DFT results

harmonic transition-state theory on optB88-vdW//rev-vdW-DF2 run on SiH2Cl2* → SiH2Cl* + Cl* on Rh(111) (remark: the same calculation in rev-vdW-DF2 missed its lab check on barriers; it probably has a faster way to split; only an estimate, as no saddle converged; a reactant or product has no intact minimum) finished: log10 of the backward rate constant in s⁻¹ (300 °C, per site at unit coverages) = 0.3
harmonic transition-state theory on RPBE//rev-vdW-DF2 run on the reaction TaCl* + H* → Ta* + HCl* on Al-terminated Al3Ta(110) finished: log10 of the backward rate constant in s⁻¹ (300 °C, per site at unit coverages) = 12.5
harmonic transition-state theory on r2SCAN+rVV10//rev-vdW-DF2 run on reaction Mo(PhEt)2* + O* → Mo(cyclo[C(CHCH3)CHCHCHCHCH])(PhEt)* + OH* on Mo(321), PhEt: ethylbenzene (remark: the same calculation in rev-vdW-DF2 missed its lab check on barriers; close to its periodic image, so may depend on the cell's size; the barrier may be too low, as DFT didn't follow the whole path) finished: log10 of the backward rate constant in s⁻¹ (300 °C, per site at unit coverages) = 0.6
harmonic transition-state theory on RPBE//rev-vdW-DF2 run on the reaction SiH4* + Cl* → SiH3* + HCl* on Co/Si-terminated CoSi(100) precovered with 8.5 Cl per nm², 1.17 nm² cell (remark: the surface itself rearranges; the barrier may be too high, as the path starts above the reactants' lowest state; the layer rearranges into a higher form than its reference, and a lower one may exist) finished: log10 of the backward rate constant in s⁻¹ (300 °C, per site at unit coverages) = -12.9
harmonic transition-state theory on optB88-vdW//rev-vdW-DF2 run on reaction Hacac* → acac* + H* on Al-terminated θ-CuAl2(001), Hacac: acetylacetone (enol), acac: acetylacetonate (remark: the same calculation in rev-vdW-DF2 missed its lab check on barriers; the surface itself rearranges) finished: log10 of the backward rate constant in s⁻¹ (300 °C, per site at unit coverages) = 1.8
harmonic transition-state theory on r2SCAN+rVV10//rev-vdW-DF2 run on reaction Ru(EtCp)(dmpd)* → Ru(cyclo[C(CHCH3)CHCHCHCH])(dmpd)* + H* on Ru(0001), dmpd: 2,4-dimethylpentadienyl (remark: the same calculation in rev-vdW-DF2 missed its lab check on barriers) finished: log10 of the backward rate constant in s⁻¹ (300 °C, per site at unit coverages) = -16.2, log10 of the reaction probability per collision from the gas (300 °C) = 0.0
harmonic transition-state theory on optB88-vdW//rev-vdW-DF2 run on the reaction Si2H6* + Cl* → SiH3SiH2* + HCl* on Ru/Si-terminated CsCl-type RuSi(110) (remark: the same calculation in rev-vdW-DF2 missed its lab check on barriers; a bond is so stretched that an adsorbate may be little more than its pieces) finished: log10 of the backward rate constant in s⁻¹ (300 °C, per site at unit coverages) = 12.9
harmonic transition-state theory on r2SCAN+rVV10//rev-vdW-DF2 run on the reaction NH3* + I* → NH2* + HI* on Si-terminated hexagonal MoSi2(10-11) (remark: the same calculation in rev-vdW-DF2 missed its lab check on barriers) finished: log10 of the backward rate constant in s⁻¹ (300 °C, per site at unit coverages) = 7.4
harmonic transition-state theory on rev-vdW-DF2 run on reaction Ti(CH3)(Cp)* → Ti(CH3)* + (Cp)* on Si-terminated C54-TiSi2(111) (remark: this method missed its lab check on barriers; the surface itself rearranges) finished: log10 of the backward rate constant in s⁻¹ (300 °C, per site at unit coverages) = 6.2
harmonic transition-state theory on r2SCAN+rVV10//rev-vdW-DF2 run on Al/Rh-terminated RhAl(110): Al(Me-amd)Cl2* -> AlCl2* + Me-amd*, Me-amd: N,N'-dimethylacetamidinate (remark: the same calculation in rev-vdW-DF2 missed its lab check on barriers; a lower minimum than the products' lies just after the saddle) finished: log10 of the backward rate constant in s⁻¹ (300 °C, per site at unit coverages) = 12.0
harmonic transition-state theory on RPBE//rev-vdW-DF2 run on reaction Si2H6* → 2 SiH3* on Ni/Si-terminated NiSi(111) precovered with 2.6 Si per nm², periodic surface cell of 1.16 square nanometres finished: log10 of the backward rate constant in s⁻¹ (300 °C, per site at unit coverages) = -7.0, log10 of the reaction probability per collision from the gas (300 °C) = -16.1
harmonic transition-state theory on r2SCAN+rVV10//rev-vdW-DF2 run on the reaction Co(tmeda)(C2H4)Cl* → Co(tmeda)Cl* + C2H4* on Al/Co-terminated CoAl(110), tmeda: tetramethylethylenediamine (remark: the same calculation in rev-vdW-DF2 missed its lab check on barriers; the energy of spin polarization is rev-vdW-DF2's; may be too high, as its change with spin is borrowed; the slab's lower magnetic state isn't used) finished: log10 of the backward rate constant in s⁻¹ (300 °C, per site at unit coverages) = 2.0
harmonic transition-state theory on RPBE//rev-vdW-DF2 run on decomposition of CH2CC* to CHCC* and H* on the Sc/Si-terminated (010) surface of ScSi indexed with c < a < b (remark: the program warned about an electronic state) finished: log10 of the backward rate constant in s⁻¹ (300 °C, per site at unit coverages) = 3.7
harmonic transition-state theory on optB88-vdW//rev-vdW-DF2 run on NiCl2* + Si* -> NiCl* + SiCl* step on the Si-terminated NiSi2(111) slab (remark: the same calculation in rev-vdW-DF2 missed its lab check on barriers; the path may rise further; the barrier may be too low, as DFT didn't follow the whole path; only an estimate, as no saddle converged) finished: log10 of the backward rate constant in s⁻¹ (300 °C, per site at unit coverages) = 8.8
harmonic transition-state theory on optB88-vdW//rev-vdW-DF2 run on Ir(CH2CHCH2)2(CH2CHCH)* fragmentation step giving Ir(CH2CHCH2)2* + CH2CHCH* on an IrAl(110) slab with an Al/Ir mixed termination (remark: the same calculation in rev-vdW-DF2 missed its lab check on barriers; a bond is so stretched that an adsorbate may be little more than its pieces) finished: log10 of the backward rate constant in s⁻¹ (300 °C, per site at unit coverages) = 8.2
harmonic transition-state theory on RPBE//rev-vdW-DF2 run on scission of chemisorbed SiI into I and Si adatoms on Si-terminated NbSi2(10-12) (remark: the saddle is mainly another motion than the bond's breaking) finished: log10 of the backward rate constant in s⁻¹ (300 °C, per site at unit coverages) = 6.2
harmonic transition-state theory on rev-vdW-DF2 run on loss of one I atom from adsorbed SiIN(CH3)2 to the surface, forming SiN(CH3)2* and I*, on Si-terminated TaSi2(10-12) (remark: this method missed its lab check on barriers; the surface itself rearranges) finished: log10 of the backward rate constant in s⁻¹ (300 °C, per site at unit coverages) = 4.7
harmonic transition-state theory on r2SCAN+rVV10//rev-vdW-DF2 run on H–I bond cleavage in adsorbed HI, leaving H* and I*, on HfN(100) with mixed Hf/N termination (remark: the same calculation in rev-vdW-DF2 missed its lab check on barriers; the program warned about an electronic state; probably too high; no saddle, as the path falls straight to the products; a reactant or product has no intact minimum) finished: log10 of the backward rate constant in s⁻¹ (300 °C, per site at unit coverages) = -10.4
harmonic transition-state theory on optB88-vdW//rev-vdW-DF2 run on decomposition of adsorbed MoO2(HBr)N to adsorbed MoO2N and HBr over the Mo/N-terminated (001) surface of β-Mo2N (remark: the same calculation in rev-vdW-DF2 missed its lab check on barriers; only an estimate, as no saddle converged; a reactant or product has no intact minimum) finished: log10 of the backward rate constant in s⁻¹ (300 °C, per site at unit coverages) = 10.8
harmonic transition-state theory on optB88-vdW//rev-vdW-DF2 run on Al(CH3)2I(a) → Al(CH3)I(a) + CH3(a) on the copper (111) surface (remark: the same calculation in rev-vdW-DF2 missed its lab check on barriers; a bond is so stretched that an adsorbate may be little more than its pieces) finished: log10 of the backward rate constant in s⁻¹ (300 °C, per site at unit coverages) = 10.5
harmonic transition-state theory on r2SCAN+rVV10//rev-vdW-DF2 run on AlH(N(CH3)3)* → Al(N(CH3)3)* + H* on Pt(111) (remark: the same calculation in rev-vdW-DF2 missed its lab check on barriers; the saddle is mainly another motion than the bond's breaking) finished: log10 of the backward rate constant in s⁻¹ (300 °C, per site at unit coverages) = 4.2
harmonic transition-state theory on rev-vdW-DF2 run on elementary step SiH2OC(CH3)(CHC(CH3)(O))(ads) → acac(ads) + SiH2(ads) on the Ir(111) surface, acac: acetylacetonate (remark: this method missed its lab check on barriers; only an estimate, as no saddle converged; further bonds break past the saddle) finished: log10 of the backward rate constant in s⁻¹ (300 °C, per site at unit coverages) = 13.1
harmonic transition-state theory on rev-vdW-DF2 run on reaction W(CH3NCH2)(N(CH3)2)* → W(N(CH3)2)* + CH3NCH2* on Si-terminated tetragonal WSi2(112) (remark: this method missed its lab check on barriers; the surface itself rearranges; a much lower path may exist; an earlier saddle may be higher) finished: log10 of the backward rate constant in s⁻¹ (300 °C, per site at unit coverages) = 7.1
harmonic transition-state theory on rev-vdW-DF2 run on TiSi(210) surface reaction SiBrI3* → SiBrI2* + I* (Si-terminated slab, cell edges b < c < a) (remark: this method missed its lab check on barriers; it probably has a faster way to split; further bonds break past the saddle) finished: log10 of the backward rate constant in s⁻¹ (300 °C, per site at unit coverages) = 3.8, log10 of the reaction probability per collision from the gas (300 °C) = 0.0
harmonic transition-state theory on RPBE//rev-vdW-DF2 run on reaction Ni(tmeda)* + O* → Ni(CH3N(CH3)CH2CHN(CH3)CH3)* + OH* on Ni(111), tmeda: tetramethylethylenediamine finished: log10 of the backward rate constant in s⁻¹ (300 °C, per site at unit coverages) = 2.4
harmonic transition-state theory on rev-vdW-DF2 run on the reaction Ni(Me-amd)2* → Ni(Me-amd)* + Me-amd* on Al/Ni-terminated NiAl(110) precovered with 4.9 CN per nm², 1.64 nm² cell, Me-amd: N,N'-dimethylacetamidinate (remark: this method missed its lab check on clean surfaces' barriers; the saddle has no imaginary mode on a rigid slab; the barrier may be too low, as DFT didn't follow the whole path; may be too fast, as any rise to the separated fragments isn't counted) finished: log10 of the backward rate constant in s⁻¹ (300 °C, per site at unit coverages) = -2.3
harmonic transition-state theory on RPBE//rev-vdW-DF2 run on Ti(NH2)I4* fragmentation step giving TiI4* + NH2* on a TiN(100) slab with an N/Ti mixed termination (remark: an adsorbed state has a lower form, perhaps behind a barrier; a lower minimum than the products' lies just after the saddle) finished: log10 of the backward rate constant in s⁻¹ (300 °C, per site at unit coverages) = 9.9